Computed values

O on a monolayer Al skin over a Li interlayer on Al(111) by PET-MAD (a learned potential) → oxygen adsorption energy (θ = 1/4 ML) -5.45 eV, energy of adsorption of additional oxygen from 1/4 up to 1/2 monolayer coverage -5.55 eV, differential E_ad of O (θ from 1/2 to 1 ML) -6.14 eV, out-of-plane O vibration frequency at 1/4 monolayer 353 cm⁻¹
O/Ag(111) at -4% strain by BEEF-vdW (Quantum ESPRESSO, free layers: 2, k points: 16, layers: 6) → oxygen adsorption energy (θ = 1/4 ML) -0.151 eV, work function change at 1/4 ML 1.44 eV
O-covered Re(0001) by r²SCAN (VASP, free layers: 2, k points: 12, layers: 6) → oxygen adsorption energy (θ = 1/4 ML) -3.73 eV, energy of adsorption of additional oxygen from 1/4 up to 1/2 monolayer coverage -3.63 eV, work function change at 1/4 ML 0.06 eV, out-of-plane O vibration frequency at 1/4 monolayer 556 cm⁻¹
O/Mo(1 ML)/Re(0001) by r²SCAN (our DFT code, four layers) → oxygen adsorption energy (θ = 1/4 ML) -4.57 eV, energy of adsorption of additional oxygen from 1/4 up to 1/2 monolayer coverage -4.44 eV, differential E_ad of O (θ from 1/2 to 1 ML) -3.61 eV, work function change at 1/4 ML -0.10 eV
O adlayer on a monolayer W film on Nb(110) under an imposed strain of -2.5% by PET-MAD (a learned potential) → oxygen adsorption energy (θ = 1/4 ML) -5.28 eV, energy of adsorption of additional oxygen from 1/4 up to 1/2 monolayer coverage -5.07 eV, differential E_ad of O (θ from 1/2 to 1 ML) -4.37 eV, out-of-plane O vibration frequency at 1/4 monolayer 486 cm⁻¹
atomic oxygen on a Re monolayer on Pd/Re(0001) at a strain of +4.2% by PET-MAD (a learned potential) → oxygen adsorption energy (θ = 1/4 ML) -5.19 eV, energy of adsorption of additional oxygen from 1/4 up to 1/2 monolayer coverage -4.77 eV, differential E_ad of O (θ from 1/2 to 1 ML) -3.69 eV, out-of-plane O vibration frequency at 1/4 monolayer 397 cm⁻¹
O-covered W(110) by PET-MAD (a learned potential) → oxygen adsorption energy (θ = 1/4 ML) -4.81 eV, energy of adsorption of additional oxygen from 1/4 up to 1/2 monolayer coverage -4.99 eV, differential E_ad of O (θ from 1/2 to 1 ML) -4.37 eV, out-of-plane O vibration frequency at 1/4 monolayer 500 cm⁻¹
O/Fe(110) at -4.5% strain by r²SCAN (VASP) → oxygen adsorption energy (θ = 1/4 ML) -3.57 eV, energy of adsorption of additional oxygen from 1/4 up to 1/2 monolayer coverage -1.91 eV, differential E_ad of O (θ from 1/2 to 1 ML) -1.09 eV, work function change at 1/4 ML 0.14 eV, out-of-plane O vibration frequency at 1/4 monolayer 502 cm⁻¹
oxygen on a monolayer of Ni on Pt(111) at -4% strain by PET-MAD (a learned potential) → oxygen adsorption energy (θ = 1/4 ML) -4.40 eV, energy of adsorption of additional oxygen from 1/4 up to 1/2 monolayer coverage -3.66 eV, differential E_ad of O (θ from 1/2 to 1 ML) -2.15 eV, out-of-plane O vibration frequency at 1/4 monolayer 486 cm⁻¹
O/Al(1 ML)/Os/Pd(111) by RPA (GPAW) → oxygen adsorption energy (θ = 1/4 ML) -4.66 eV, energy of adsorption of additional oxygen from 1/4 up to 1/2 monolayer coverage -4.68 eV
oxygen on -2.5%-strained Ni_ML/Re/Ru(0001) by PET-MAD (a learned potential) → oxygen adsorption energy (θ = 1/4 ML) -3.39 eV, energy of adsorption of additional oxygen from 1/4 up to 1/2 monolayer coverage -2.61 eV, differential E_ad of O (θ from 1/2 to 1 ML) -1.43 eV, out-of-plane O vibration frequency at 1/4 monolayer 469 cm⁻¹
O/Co(1 ML)/Pt(111) by PET-MAD (a learned potential) → oxygen adsorption energy (θ = 1/4 ML) -4.89 eV, energy of adsorption of additional oxygen from 1/4 up to 1/2 monolayer coverage -4.57 eV, differential E_ad of O (θ from 1/2 to 1 ML) -4.16 eV, out-of-plane O vibration frequency at 1/4 monolayer 403 cm⁻¹
O on 2 ML Pb/Tl(0001) by PET-MAD (a learned potential) → oxygen adsorption energy (θ = 1/4 ML) -2.48 eV, energy of adsorption of additional oxygen from 1/4 up to 1/2 monolayer coverage -2.54 eV, differential E_ad of O (θ from 1/2 to 1 ML) -2.81 eV, out-of-plane O vibration frequency at 1/4 monolayer 294 cm⁻¹
O/Ti(1 ML)/Ta(110) by PET-MAD (a learned potential) → oxygen adsorption energy (θ = 1/4 ML) -7.12 eV, energy of adsorption of additional oxygen from 1/4 up to 1/2 monolayer coverage -7.01 eV, differential E_ad of O (θ from 1/2 to 1 ML) -6.23 eV, out-of-plane O vibration frequency at 1/4 monolayer 480 cm⁻¹
O-covered Ir(111) by r²SCAN (our DFT code) → oxygen adsorption energy (θ = 1/4 ML) -1.65 eV, energy of adsorption of additional oxygen from 1/4 up to 1/2 monolayer coverage -1.45 eV, differential E_ad of O (θ from 1/2 to 1 ML) -0.532 eV, out-of-plane O vibration frequency at 1/4 monolayer 473 cm⁻¹
O/Li(1 ML)/Ti(0001) by PET-MAD (a learned potential) → oxygen adsorption energy (θ = 1/4 ML) -7.05 eV, energy of adsorption of additional oxygen from 1/4 up to 1/2 monolayer coverage -7.19 eV, differential E_ad of O (θ from 1/2 to 1 ML) -7.01 eV, out-of-plane O vibration frequency at 1/4 monolayer 372 cm⁻¹
oxygen on -2.5%-strained Mo_ML/Cu/Pt(111) by PET-MAD (a learned potential) → oxygen adsorption energy (θ = 1/4 ML) -5.37 eV, energy of adsorption of additional oxygen from 1/4 up to 1/2 monolayer coverage -5.10 eV, differential E_ad of O (θ from 1/2 to 1 ML) -4.61 eV, out-of-plane O vibration frequency at 1/4 monolayer 512 cm⁻¹
O/Pt(1 ML)/Ir/Ti(0001) by PET-MAD (a learned potential) → oxygen adsorption energy (θ = 1/4 ML) -2.49 eV, energy of adsorption of additional oxygen from 1/4 up to 1/2 monolayer coverage -1.85 eV, differential E_ad of O (θ from 1/2 to 1 ML) -0.545 eV, out-of-plane O vibration frequency at 1/4 monolayer 346 cm⁻¹
oxygen on Mo(110) by r²SCAN (our DFT code, four layers) → oxygen adsorption energy (θ = 1/4 ML) -4.45 eV, work function change at 1/4 ML -0.0072 eV
O on 2 ML Co/Ni(111) by the mean of r²SCAN and BEEF-vdW → oxygen adsorption energy (θ = 1/4 ML) -2.57 eV, work function change at 1/4 ML 0.63 eV, ΔE for exchanging the top two layers in the presence of oxygen 0.00 eV/atom
O/Ni(111) at +2.7% strain by PET-MAD (a learned potential) → oxygen adsorption energy (θ = 1/4 ML) -3.71 eV, energy of adsorption of additional oxygen from 1/4 up to 1/2 monolayer coverage -2.88 eV, differential E_ad of O (θ from 1/2 to 1 ML) -1.25 eV, out-of-plane O vibration frequency at 1/4 monolayer 513 cm⁻¹
O/Re(1 ML)/Os/Ti(0001) by PET-MAD (a learned potential) → oxygen adsorption energy (θ = 1/4 ML) -5.20 eV, energy of adsorption of additional oxygen from 1/4 up to 1/2 monolayer coverage -4.99 eV, differential E_ad of O (θ from 1/2 to 1 ML) -4.19 eV, out-of-plane O vibration frequency at 1/4 monolayer 488 cm⁻¹
adsorbed oxygen on a single-layer V skin on Pt(111) (slab strained by +4%) by r²SCAN (our DFT code, free layers: 2, layers: 4, spin orbit: False) → oxygen adsorption energy (θ = 1/4 ML) -6.11 eV, work function change at 1/4 ML 0.11 eV
O-covered Hf(0001) by BEEF-vdW (VASP) → oxygen adsorption energy (θ = 1/4 ML) -5.89 eV, energy of adsorption of additional oxygen from 1/4 up to 1/2 monolayer coverage -5.76 eV, differential E_ad of O (θ from 1/2 to 1 ML) -5.24 eV, work function change at 1/4 ML -0.13 eV, out-of-plane O vibration frequency at 1/4 monolayer 427 cm⁻¹
O adlayer on a monolayer Al film on Ti(0001) under an imposed strain of -4.5% by the mean of r²SCAN and BEEF-vdW → oxygen adsorption energy (θ = 1/4 ML) -4.46 eV, energy of adsorption of additional oxygen from 1/4 up to 1/2 monolayer coverage -4.68 eV, differential E_ad of O (θ from 1/2 to 1 ML) -5.24 eV, work function change at 1/4 ML -0.06 eV, out-of-plane O vibration frequency at 1/4 monolayer 375 cm⁻¹, ΔE for exchanging the top two layers in the presence of oxygen -0.31 eV/atom
O-covered Pt(111) by r²SCAN (VASP) → oxygen adsorption energy (θ = 1/4 ML) -1.33 eV, work function change at 1/4 ML 0.15 eV
O/Be(0001) at -0.5% strain by PET-MAD (a learned potential) → oxygen adsorption energy (θ = 1/4 ML) -4.47 eV, energy of adsorption of additional oxygen from 1/4 up to 1/2 monolayer coverage -4.43 eV, differential E_ad of O (θ from 1/2 to 1 ML) -2.78 eV, out-of-plane O vibration frequency at 1/4 monolayer 486 cm⁻¹
O/Pt(1 ML)/Ir/Au(111) by PET-MAD (a learned potential) → oxygen adsorption energy (θ = 1/4 ML) -2.52 eV, energy of adsorption of additional oxygen from 1/4 up to 1/2 monolayer coverage -2.03 eV, differential E_ad of O (θ from 1/2 to 1 ML) -1.42 eV, out-of-plane O vibration frequency at 1/4 monolayer 387 cm⁻¹
O adlayer on a monolayer Fe film on Rh(111) under an imposed strain of +1% by PET-MAD (a learned potential) → oxygen adsorption energy (θ = 1/4 ML) -4.96 eV, energy of adsorption of additional oxygen from 1/4 up to 1/2 monolayer coverage -4.63 eV, differential E_ad of O (θ from 1/2 to 1 ML) -4.13 eV, out-of-plane O vibration frequency at 1/4 monolayer 459 cm⁻¹
oxygen on +6%-strained Pt_ML/Os/Rh(111) by BEEF-vdW (Quantum ESPRESSO, free layers: 2, layers: 4) → oxygen adsorption energy (θ = 1/4 ML) -0.88 eV, energy of adsorption of additional oxygen from 1/4 up to 1/2 monolayer coverage -0.409 eV, differential E_ad of O (θ from 1/2 to 1 ML) 0.512 eV, out-of-plane O vibration frequency at 1/4 monolayer 402 cm⁻¹
O/Al(111) at +0.5% strain by BEEF-vdW (VASP, free layers: 2, k points: 12, layers: 4) → oxygen adsorption energy (θ = 1/4 ML) -4.31 eV, energy of adsorption of additional oxygen from 1/4 up to 1/2 monolayer coverage -4.67 eV, differential E_ad of O (θ from 1/2 to 1 ML) -4.91 eV, work function change at 1/4 ML 0.01 eV, out-of-plane O vibration frequency at 1/4 monolayer 366 cm⁻¹
O/Re(1 ML)/V(110) by PET-MAD (a learned potential) → oxygen adsorption energy (θ = 1/4 ML) -4.25 eV, energy of adsorption of additional oxygen from 1/4 up to 1/2 monolayer coverage -3.92 eV, differential E_ad of O (θ from 1/2 to 1 ML) -3.19 eV, out-of-plane O vibration frequency at 1/4 monolayer 532 cm⁻¹